TiGe2O6 (P-31m, no. 162), temperature: 300, grain: 20 | Boltzmann equation in PET-MAD, on a structure that the potential relaxed and DFT didn't | mean lattice thermal conductivity κ_L at 300 K (BTE, machine learning potential): 11.76 W/(m·K) | highest principal lattice thermal conductivity at 300 K from the Peierls–Boltzmann equation with a machine-learned force field: 11.93 W/(m·K) | lattice thermal conductivity along the least conductive direction at 300 K (BTE, machine-learned potential): 11.44 W/(m·K) | κ_L anisotropy (max/min) at 300 K from the phonon BTE with an ML potential: 1.04 | direction-averaged LTC in the isotopically pure limit at 300 K (MLP-based phonon BTE): 11.99 W/(m·K) | average phonon broadening relative to mode frequency at 300 K from the BTE with a machine-learning force field: 1.69 %
La2ZnB2O7 (P-421m), temperature: 300 | Boltzmann equation in PET-MAD, on a structure that the potential relaxed and DFT didn't | mean lattice thermal conductivity κ_L at 300 K (BTE, machine learning potential): 5.42 W/(m·K) | highest principal lattice thermal conductivity at 300 K from the Peierls–Boltzmann equation with a machine-learned force field: 5.64 W/(m·K) | lattice thermal conductivity along the least conductive direction at 300 K (BTE, machine-learned potential): 4.97 W/(m·K) | κ_L anisotropy (max/min) at 300 K from the phonon BTE with an ML potential: 1.13 | direction-averaged LTC in the isotopically pure limit at 300 K (MLP-based phonon BTE): 5.44 W/(m·K) | average phonon broadening relative to mode frequency at 300 K from the BTE with a machine-learning force field: 2.08 %
GeTeS (I41/acd, no. 142), temperature: 300 | Boltzmann equation in PET-MAD, on a structure that the potential relaxed and DFT didn't | mean lattice thermal conductivity κ_L at 300 K (BTE, machine learning potential): 0.45 W/(m·K) | highest principal lattice thermal conductivity at 300 K from the Peierls–Boltzmann equation with a machine-learned force field: 0.49 W/(m·K) | lattice thermal conductivity along the least conductive direction at 300 K (BTE, machine-learned potential): 0.43 W/(m·K) | κ_L anisotropy (max/min) at 300 K from the phonon BTE with an ML potential: 1.15 | direction-averaged LTC in the isotopically pure limit at 300 K (MLP-based phonon BTE): 0.46 W/(m·K) | average phonon broadening relative to mode frequency at 300 K from the BTE with a machine-learning force field: 2.03 %
TaGaBa2O6 (Fm-3m, no. 225), temperature: 300 | Boltzmann equation in PET-MAD, on a structure that the potential relaxed and DFT didn't | mean lattice thermal conductivity κ_L at 300 K (BTE, machine learning potential): 9.58 W/(m·K) | highest principal lattice thermal conductivity at 300 K from the Peierls–Boltzmann equation with a machine-learned force field: 9.58 W/(m·K) | lattice thermal conductivity along the least conductive direction at 300 K (BTE, machine-learned potential): 9.58 W/(m·K) | κ_L anisotropy (max/min) at 300 K from the phonon BTE with an ML potential: 1.00 | direction-averaged LTC in the isotopically pure limit at 300 K (MLP-based phonon BTE): 9.64 W/(m·K) | average phonon broadening relative to mode frequency at 300 K from the BTE with a machine-learning force field: 1.83 %
ScCsBr4 (P21/c, no. 14), temperature: 300 | Boltzmann equation in PET-MAD, on a structure that the potential relaxed and DFT didn't | mean lattice thermal conductivity κ_L at 300 K (BTE, machine learning potential): 0.28 W/(m·K) | highest principal lattice thermal conductivity at 300 K from the Peierls–Boltzmann equation with a machine-learned force field: 0.44 W/(m·K) | lattice thermal conductivity along the least conductive direction at 300 K (BTE, machine-learned potential): 0.15 W/(m·K) | κ_L anisotropy (max/min) at 300 K from the phonon BTE with an ML potential: 3.00 | direction-averaged LTC in the isotopically pure limit at 300 K (MLP-based phonon BTE): 0.28 W/(m·K) | average phonon broadening relative to mode frequency at 300 K from the BTE with a machine-learning force field: 6.74 %
Al2AgNaO4 (P-3m1, no. 164), temperature: 300 | Boltzmann equation in PET-MAD, on a structure that the potential relaxed and DFT didn't | mean lattice thermal conductivity κ_L at 300 K (BTE, machine learning potential): 23.04 W/(m·K) | highest principal lattice thermal conductivity at 300 K from the Peierls–Boltzmann equation with a machine-learned force field: 30.24 W/(m·K) | lattice thermal conductivity along the least conductive direction at 300 K (BTE, machine-learned potential): 8.65 W/(m·K) | κ_L anisotropy (max/min) at 300 K from the phonon BTE with an ML potential: 3.50 | direction-averaged LTC in the isotopically pure limit at 300 K (MLP-based phonon BTE): 23.67 W/(m·K) | average phonon broadening relative to mode frequency at 300 K from the BTE with a machine-learning force field: 1.06 %
AuPd2Zn2AgO6 (Cm, no. 8), temperature: 300 | Boltzmann equation in PET-MAD, on a structure that the potential relaxed and DFT didn't | mean lattice thermal conductivity κ_L at 300 K (BTE, machine learning potential): 7.72 W/(m·K) | highest principal lattice thermal conductivity at 300 K from the Peierls–Boltzmann equation with a machine-learned force field: 14.38 W/(m·K) | lattice thermal conductivity along the least conductive direction at 300 K (BTE, machine-learned potential): 4.24 W/(m·K) | κ_L anisotropy (max/min) at 300 K from the phonon BTE with an ML potential: 3.39 | direction-averaged LTC in the isotopically pure limit at 300 K (MLP-based phonon BTE): 7.94 W/(m·K) | average phonon broadening relative to mode frequency at 300 K from the BTE with a machine-learning force field: 1.49 %
Be2Ge3O8 (C2/m, no. 12), temperature: 300 | Boltzmann equation in PET-MAD, on a structure that the potential relaxed and DFT didn't | mean lattice thermal conductivity κ_L at 300 K (BTE, machine learning potential): 34.90 W/(m·K) | highest principal lattice thermal conductivity at 300 K from the Peierls–Boltzmann equation with a machine-learned force field: 48.80 W/(m·K) | lattice thermal conductivity along the least conductive direction at 300 K (BTE, machine-learned potential): 22.45 W/(m·K) | κ_L anisotropy (max/min) at 300 K from the phonon BTE with an ML potential: 2.17 | direction-averaged LTC in the isotopically pure limit at 300 K (MLP-based phonon BTE): 36.62 W/(m·K) | average phonon broadening relative to mode frequency at 300 K from the BTE with a machine-learning force field: 0.80 %
Ga2NaGeAs2P (R3m, no. 160), temperature: 300 | Boltzmann equation in PET-MAD, on a structure that the potential relaxed and DFT didn't | mean lattice thermal conductivity κ_L at 300 K (BTE, machine learning potential): 5.76 W/(m·K) | highest principal lattice thermal conductivity at 300 K from the Peierls–Boltzmann equation with a machine-learned force field: 7.89 W/(m·K) | lattice thermal conductivity along the least conductive direction at 300 K (BTE, machine-learned potential): 1.48 W/(m·K) | κ_L anisotropy (max/min) at 300 K from the phonon BTE with an ML potential: 5.33 | direction-averaged LTC in the isotopically pure limit at 300 K (MLP-based phonon BTE): 5.86 W/(m·K) | average phonon broadening relative to mode frequency at 300 K from the BTE with a machine-learning force field: 1.26 %
ZnSb2O6 (P42/mnm, no. 136), temperature: 300 | Boltzmann equation in PET-MAD, on a structure that the potential relaxed and DFT didn't | mean lattice thermal conductivity κ_L at 300 K (BTE, machine learning potential): 18.13 W/(m·K) | highest principal lattice thermal conductivity at 300 K from the Peierls–Boltzmann equation with a machine-learned force field: 18.17 W/(m·K) | lattice thermal conductivity along the least conductive direction at 300 K (BTE, machine-learned potential): 18.05 W/(m·K) | κ_L anisotropy (max/min) at 300 K from the phonon BTE with an ML potential: 1.01 | direction-averaged LTC in the isotopically pure limit at 300 K (MLP-based phonon BTE): 18.54 W/(m·K) | average phonon broadening relative to mode frequency at 300 K from the BTE with a machine-learning force field: 1.09 %
Ni5Na2O10 (C2/m, no. 12), temperature: 300 | Boltzmann equation in PET-OMat, on a structure that the potential relaxed and DFT didn't | mean lattice thermal conductivity κ_L at 300 K (BTE, machine learning potential): 8.29 W/(m·K) | direction-averaged LTC in the isotopically pure limit at 300 K (MLP-based phonon BTE): 8.39 W/(m·K) | average phonon broadening relative to mode frequency at 300 K from the BTE with a machine-learning force field: 1.87 % | κ_C/(κ_P + κ_C) at 300 K (phonon BTE, ML potential): 8.80 % | proportion of heat-carrying phonon scattering due to 4-phonon interactions at 300 K (Peierls-Boltzmann equation, machine-learning force field): 6.0 % | Λ at κ_cum/κ_L = 0.5 (MLP-based phonon BTE, 300 K): 16.9 nm
LaBO3 (Pnma, no. 62), temperature: 300 | Boltzmann equation in PET-MAD, on a structure that the potential relaxed and DFT didn't | mean lattice thermal conductivity κ_L at 300 K (BTE, machine learning potential): 3.36 W/(m·K) | highest principal lattice thermal conductivity at 300 K from the Peierls–Boltzmann equation with a machine-learned force field: 3.67 W/(m·K) | lattice thermal conductivity along the least conductive direction at 300 K (BTE, machine-learned potential): 3.08 W/(m·K) | κ_L anisotropy (max/min) at 300 K from the phonon BTE with an ML potential: 1.19 | direction-averaged LTC in the isotopically pure limit at 300 K (MLP-based phonon BTE): 3.59 W/(m·K) | average phonon broadening relative to mode frequency at 300 K from the BTE with a machine-learning force field: 2.55 %
ZnGeN2 (I-42d, no. 122), temperature: 300, grain: 20 | Boltzmann equation in PET-MAD, on a structure that the potential relaxed and DFT didn't | mean lattice thermal conductivity κ_L at 300 K (BTE, machine learning potential): 64.44 W/(m·K) | highest principal lattice thermal conductivity at 300 K from the Peierls–Boltzmann equation with a machine-learned force field: 67.66 W/(m·K) | lattice thermal conductivity along the least conductive direction at 300 K (BTE, machine-learned potential): 62.83 W/(m·K) | κ_L anisotropy (max/min) at 300 K from the phonon BTE with an ML potential: 1.08 | direction-averaged LTC in the isotopically pure limit at 300 K (MLP-based phonon BTE): 71.07 W/(m·K) | average phonon broadening relative to mode frequency at 300 K from the BTE with a machine-learning force field: 0.61 %
In3Lu3Ca2Se8 (R-3m, no. 166), temperature: 300 | Boltzmann equation in PET-MAD, on a structure that the potential relaxed and DFT didn't | mean lattice thermal conductivity κ_L at 300 K (BTE, machine learning potential): 1.34 W/(m·K) | highest principal lattice thermal conductivity at 300 K from the Peierls–Boltzmann equation with a machine-learned force field: 1.37 W/(m·K) | lattice thermal conductivity along the least conductive direction at 300 K (BTE, machine-learned potential): 1.26 W/(m·K) | κ_L anisotropy (max/min) at 300 K from the phonon BTE with an ML potential: 1.09 | direction-averaged LTC in the isotopically pure limit at 300 K (MLP-based phonon BTE): 1.35 W/(m·K) | average phonon broadening relative to mode frequency at 300 K from the BTE with a machine-learning force field: 2.56 %
SnIn2CdP4 (I-4, no. 82), temperature: 300 | Boltzmann equation in PET-MAD, on a structure that the potential relaxed and DFT didn't | mean lattice thermal conductivity κ_L at 300 K (BTE, machine learning potential): 26.14 W/(m·K) | highest principal lattice thermal conductivity at 300 K from the Peierls–Boltzmann equation with a machine-learned force field: 26.64 W/(m·K) | lattice thermal conductivity along the least conductive direction at 300 K (BTE, machine-learned potential): 25.14 W/(m·K) | κ_L anisotropy (max/min) at 300 K from the phonon BTE with an ML potential: 1.06 | direction-averaged LTC in the isotopically pure limit at 300 K (MLP-based phonon BTE): 27.35 W/(m·K) | average phonon broadening relative to mode frequency at 300 K from the BTE with a machine-learning force field: 0.38 %
TlCdAsSe3 (Pmn21), temperature: 300 | Boltzmann equation in PET-MAD, on a structure that the potential relaxed and DFT didn't | mean lattice thermal conductivity κ_L at 300 K (BTE, machine learning potential): 0.27 W/(m·K) | highest principal lattice thermal conductivity at 300 K from the Peierls–Boltzmann equation with a machine-learned force field: 0.29 W/(m·K) | lattice thermal conductivity along the least conductive direction at 300 K (BTE, machine-learned potential): 0.22 W/(m·K) | κ_L anisotropy (max/min) at 300 K from the phonon BTE with an ML potential: 1.33 | direction-averaged LTC in the isotopically pure limit at 300 K (MLP-based phonon BTE): 0.27 W/(m·K) | average phonon broadening relative to mode frequency at 300 K from the BTE with a machine-learning force field: 7.85 %
GaAgSe2 (Pna21, no. 33), temperature: 300 | Boltzmann equation in PET-MAD, on a structure that the potential relaxed and DFT didn't | mean lattice thermal conductivity κ_L at 300 K (BTE, machine learning potential): 0.64 W/(m·K) | highest principal lattice thermal conductivity at 300 K from the Peierls–Boltzmann equation with a machine-learned force field: 0.68 W/(m·K) | lattice thermal conductivity along the least conductive direction at 300 K (BTE, machine-learned potential): 0.58 W/(m·K) | κ_L anisotropy (max/min) at 300 K from the phonon BTE with an ML potential: 1.17 | direction-averaged LTC in the isotopically pure limit at 300 K (MLP-based phonon BTE): 0.65 W/(m·K) | average phonon broadening relative to mode frequency at 300 K from the BTE with a machine-learning force field: 4.87 % [expt.: GaAgSe2 (chalcopyrite, I-42d): thermal conductivity 0.011 W/(cm K) (single crystal)]
SnGeTe2 (R3m), temperature: 300 | Boltzmann equation in PET-MAD, on a structure that the potential relaxed and DFT didn't | mean lattice thermal conductivity κ_L at 300 K (BTE, machine learning potential): 1.57 W/(m·K) | highest principal lattice thermal conductivity at 300 K from the Peierls–Boltzmann equation with a machine-learned force field: 1.79 W/(m·K) | lattice thermal conductivity along the least conductive direction at 300 K (BTE, machine-learned potential): 1.15 W/(m·K) | κ_L anisotropy (max/min) at 300 K from the phonon BTE with an ML potential: 1.56 | direction-averaged LTC in the isotopically pure limit at 300 K (MLP-based phonon BTE): 1.59 W/(m·K) | average phonon broadening relative to mode frequency at 300 K from the BTE with a machine-learning force field: 3.03 %
SnGaCuTe4 (Pc, no. 7), temperature: 300 | Boltzmann equation in PET-MAD, on a structure that the potential relaxed and DFT didn't | mean lattice thermal conductivity κ_L at 300 K (BTE, machine learning potential): 3.94 W/(m·K) | highest principal lattice thermal conductivity at 300 K from the Peierls–Boltzmann equation with a machine-learned force field: 4.61 W/(m·K) | lattice thermal conductivity along the least conductive direction at 300 K (BTE, machine-learned potential): 3.51 W/(m·K) | κ_L anisotropy (max/min) at 300 K from the phonon BTE with an ML potential: 1.31 | direction-averaged LTC in the isotopically pure limit at 300 K (MLP-based phonon BTE): 4.01 W/(m·K) | average phonon broadening relative to mode frequency at 300 K from the BTE with a machine-learning force field: 1.65 %
Hf4Zn4Hg2Ba7O21 (I-4m2, no. 119), temperature: 300 | Boltzmann equation in PET-MAD, on a structure that the potential relaxed and DFT didn't | mean lattice thermal conductivity κ_L at 300 K (BTE, machine learning potential): 1.25 W/(m·K) | highest principal lattice thermal conductivity at 300 K from the Peierls–Boltzmann equation with a machine-learned force field: 1.28 W/(m·K) | lattice thermal conductivity along the least conductive direction at 300 K (BTE, machine-learned potential): 1.19 W/(m·K) | κ_L anisotropy (max/min) at 300 K from the phonon BTE with an ML potential: 1.08 | direction-averaged LTC in the isotopically pure limit at 300 K (MLP-based phonon BTE): 1.25 W/(m·K) | average phonon broadening relative to mode frequency at 300 K from the BTE with a machine-learning force field: 4.02 %
AlSBr (P213, no. 198), temperature: 300 | Boltzmann equation in PET-MAD, on a structure that the potential relaxed and DFT didn't | mean lattice thermal conductivity κ_L at 300 K (BTE, machine learning potential): 0.44 W/(m·K) | highest principal lattice thermal conductivity at 300 K from the Peierls–Boltzmann equation with a machine-learned force field: 0.44 W/(m·K) | lattice thermal conductivity along the least conductive direction at 300 K (BTE, machine-learned potential): 0.44 W/(m·K) | κ_L anisotropy (max/min) at 300 K from the phonon BTE with an ML potential: 1.00 | direction-averaged LTC in the isotopically pure limit at 300 K (MLP-based phonon BTE): 0.44 W/(m·K) | average phonon broadening relative to mode frequency at 300 K from the BTE with a machine-learning force field: 2.30 %
CuBSe2 (I-42d, no. 122), temperature: 300 | Boltzmann equation in PET-MAD, on a structure that the potential relaxed and DFT didn't | mean lattice thermal conductivity κ_L at 300 K (BTE, machine learning potential): 6.48 W/(m·K) | highest principal lattice thermal conductivity at 300 K from the Peierls–Boltzmann equation with a machine-learned force field: 6.98 W/(m·K) | lattice thermal conductivity along the least conductive direction at 300 K (BTE, machine-learned potential): 6.23 W/(m·K) | κ_L anisotropy (max/min) at 300 K from the phonon BTE with an ML potential: 1.12 | direction-averaged LTC in the isotopically pure limit at 300 K (MLP-based phonon BTE): 6.69 W/(m·K) | average phonon broadening relative to mode frequency at 300 K from the BTE with a machine-learning force field: 1.44 %
GaGe2Si4As (Pmm2, no. 25), temperature: 300 | Boltzmann equation in PET-MAD, on a structure that the potential relaxed and DFT didn't | mean lattice thermal conductivity κ_L at 300 K (BTE, machine learning potential): 49.99 W/(m·K) | highest principal lattice thermal conductivity at 300 K from the Peierls–Boltzmann equation with a machine-learned force field: 56.53 W/(m·K) | lattice thermal conductivity along the least conductive direction at 300 K (BTE, machine-learned potential): 41.88 W/(m·K) | κ_L anisotropy (max/min) at 300 K from the phonon BTE with an ML potential: 1.35 | direction-averaged LTC in the isotopically pure limit at 300 K (MLP-based phonon BTE): 53.96 W/(m·K) | average phonon broadening relative to mode frequency at 300 K from the BTE with a machine-learning force field: 0.41 %
CeLuO2S (P3m1), temperature: 300 | Boltzmann equation in PET-OMat, on a structure that the potential relaxed and DFT didn't | mean lattice thermal conductivity κ_L at 300 K (BTE, machine learning potential): 6.43 W/(m·K) | highest principal lattice thermal conductivity at 300 K from the Peierls–Boltzmann equation with a machine-learned force field: 6.89 W/(m·K) | lattice thermal conductivity along the least conductive direction at 300 K (BTE, machine-learned potential): 5.51 W/(m·K) | κ_L anisotropy (max/min) at 300 K from the phonon BTE with an ML potential: 1.25 | direction-averaged LTC in the isotopically pure limit at 300 K (MLP-based phonon BTE): 6.44 W/(m·K) | average phonon broadening relative to mode frequency at 300 K from the BTE with a machine-learning force field: 1.97 %
CsGe (C2/c, no. 15), temperature: 300 | Boltzmann equation in PET-MAD, on a structure that the potential relaxed and DFT didn't | mean lattice thermal conductivity κ_L at 300 K (BTE, machine learning potential): 0.24 W/(m·K) | highest principal lattice thermal conductivity at 300 K from the Peierls–Boltzmann equation with a machine-learned force field: 0.26 W/(m·K) | lattice thermal conductivity along the least conductive direction at 300 K (BTE, machine-learned potential): 0.22 W/(m·K) | κ_L anisotropy (max/min) at 300 K from the phonon BTE with an ML potential: 1.20 | direction-averaged LTC in the isotopically pure limit at 300 K (MLP-based phonon BTE): 0.24 W/(m·K) | average phonon broadening relative to mode frequency at 300 K from the BTE with a machine-learning force field: 7.62 %
Na2PbNiO4 (P4122), temperature: 300 | Boltzmann equation in PET-OMat, on a structure that the potential relaxed and DFT didn't (remark: without scattering by spins) | mean lattice thermal conductivity κ_L at 300 K (BTE, machine learning potential): 3.54 W/(m·K) | highest principal lattice thermal conductivity at 300 K from the Peierls–Boltzmann equation with a machine-learned force field: 3.58 W/(m·K) | lattice thermal conductivity along the least conductive direction at 300 K (BTE, machine-learned potential): 3.46 W/(m·K) | κ_L anisotropy (max/min) at 300 K from the phonon BTE with an ML potential: 1.04 | direction-averaged LTC in the isotopically pure limit at 300 K (MLP-based phonon BTE): 3.55 W/(m·K) | lattice thermal conductivity along the a axis at 300 K from the Boltzmann transport equation with a machine learning interatomic potential: 3.58 W/(m·K)
Cs2W3Mo3Se6 (P-6), temperature: 300 | Boltzmann equation in PET-MAD, on a structure that the potential relaxed and DFT didn't | mean lattice thermal conductivity κ_L at 300 K (BTE, machine learning potential): 1.87 W/(m·K) | highest principal lattice thermal conductivity at 300 K from the Peierls–Boltzmann equation with a machine-learned force field: 4.71 W/(m·K) | lattice thermal conductivity along the least conductive direction at 300 K (BTE, machine-learned potential): 0.45 W/(m·K) | κ_L anisotropy (max/min) at 300 K from the phonon BTE with an ML potential: 10.39 | direction-averaged LTC in the isotopically pure limit at 300 K (MLP-based phonon BTE): 1.92 W/(m·K) | average phonon broadening relative to mode frequency at 300 K from the BTE with a machine-learning force field: 1.83 %
Cd4Sb3As2P3 (P21), temperature: 300 | Boltzmann equation in PET-MAD, on a structure that the potential relaxed and DFT didn't | mean lattice thermal conductivity κ_L at 300 K (BTE, machine learning potential): 2.42 W/(m·K) | highest principal lattice thermal conductivity at 300 K from the Peierls–Boltzmann equation with a machine-learned force field: 2.51 W/(m·K) | lattice thermal conductivity along the least conductive direction at 300 K (BTE, machine-learned potential): 2.29 W/(m·K) | κ_L anisotropy (max/min) at 300 K from the phonon BTE with an ML potential: 1.10 | direction-averaged LTC in the isotopically pure limit at 300 K (MLP-based phonon BTE): 2.44 W/(m·K) | average phonon broadening relative to mode frequency at 300 K from the BTE with a machine-learning force field: 1.61 %
BiInNi2ZrHf (F-43m, no. 216), temperature: 300 | Boltzmann equation in PET-MAD, on a structure that the potential relaxed and DFT didn't | mean lattice thermal conductivity κ_L at 300 K (BTE, machine learning potential): 6.53 W/(m·K) | highest principal lattice thermal conductivity at 300 K from the Peierls–Boltzmann equation with a machine-learned force field: 6.53 W/(m·K) | lattice thermal conductivity along the least conductive direction at 300 K (BTE, machine-learned potential): 6.53 W/(m·K) | κ_L anisotropy (max/min) at 300 K from the phonon BTE with an ML potential: 1.00 | direction-averaged LTC in the isotopically pure limit at 300 K (MLP-based phonon BTE): 6.56 W/(m·K) | average phonon broadening relative to mode frequency at 300 K from the BTE with a machine-learning force field: 0.85 %
LaSbSiO6 (P-6c2), temperature: 300 | Boltzmann equation in PET-MAD, on a structure that the potential relaxed and DFT didn't | mean lattice thermal conductivity κ_L at 300 K (BTE, machine learning potential): 11.26 W/(m·K) | highest principal lattice thermal conductivity at 300 K from the Peierls–Boltzmann equation with a machine-learned force field: 11.43 W/(m·K) | lattice thermal conductivity along the least conductive direction at 300 K (BTE, machine-learned potential): 10.90 W/(m·K) | κ_L anisotropy (max/min) at 300 K from the phonon BTE with an ML potential: 1.05 | direction-averaged LTC in the isotopically pure limit at 300 K (MLP-based phonon BTE): 11.29 W/(m·K) | average phonon broadening relative to mode frequency at 300 K from the BTE with a machine-learning force field: 0.95 %
Cu2ThP2 (P-3m1, no. 164), temperature: 300, grain: 50 | Boltzmann equation in PET-MAD, on a structure that the potential relaxed and DFT didn't | mean lattice thermal conductivity κ_L at 300 K (BTE, machine learning potential): 6.16 W/(m·K) | highest principal lattice thermal conductivity at 300 K from the Peierls–Boltzmann equation with a machine-learned force field: 7.73 W/(m·K) | lattice thermal conductivity along the least conductive direction at 300 K (BTE, machine-learned potential): 3.02 W/(m·K) | κ_L anisotropy (max/min) at 300 K from the phonon BTE with an ML potential: 2.56 | direction-averaged LTC in the isotopically pure limit at 300 K (MLP-based phonon BTE): 6.21 W/(m·K) | average phonon broadening relative to mode frequency at 300 K from the BTE with a machine-learning force field: 1.36 %
Rh3LaO6 (C2/m, no. 12), temperature: 300 | Boltzmann equation in PET-MAD, on a structure that the potential relaxed and DFT didn't | mean lattice thermal conductivity κ_L at 300 K (BTE, machine learning potential): 19.27 W/(m·K) | highest principal lattice thermal conductivity at 300 K from the Peierls–Boltzmann equation with a machine-learned force field: 29.86 W/(m·K) | lattice thermal conductivity along the least conductive direction at 300 K (BTE, machine-learned potential): 5.87 W/(m·K) | κ_L anisotropy (max/min) at 300 K from the phonon BTE with an ML potential: 5.08 | direction-averaged LTC in the isotopically pure limit at 300 K (MLP-based phonon BTE): 19.28 W/(m·K) | average phonon broadening relative to mode frequency at 300 K from the BTE with a machine-learning force field: 0.74 %